First-principles data

We ran transition-state theory on r2SCAN+rVV10 on the reaction Si-O + CH3OH → Si-OCH3 + H-O of one molecule with one Si-O bond in phosphorus-doped oxide (PSG) with 1 P per 8 Si (Si₃₂P₄O₇₄ cell) (attack on the Si of one SiO4 unit, at a 1.63 Å bond selected for a low-lying TS and product, leaving O shared by 2 Si at an angle of 126°) (remark: not checked against measurements; the glass is a bond-switching model; no tunnelling or back reaction) and found that its log10(A/s⁻¹) at 900 °C (ZPE term included in A) is 11.9.
We ran transition-state theory on r2SCAN+rVV10 on the reaction Si-C + CH3OH → Si-OCH3 + H-C of one molecule with one Si-C bond in amorphous SiBCN with 8 at.% H (Si₂₈B₂₄N₅₄C₈H₁₀ model) (for one representative 1.81 Å Si–C bond, attacked Si coordinated by 2 N and 2 C, leaving C by 2 B and 2 Si, at 81°, 104° and 132° to the breaking bond) (remark: not checked against measurements; the glass is a bond-switching model; other bonds change too; rough, as the saddle's unstable mode wasn't resolved; the attacked bond doesn't fully break; no tunnelling or back reaction) and found that its log10(A/s⁻¹) at 25 °C (ZPE term included in A) is 13.3, its log10(A/s⁻¹) at 400 °C (ZPE term included in A) is 12.4 and its log10(A/s⁻¹) at 900 °C (ZPE term included in A) is 12.2.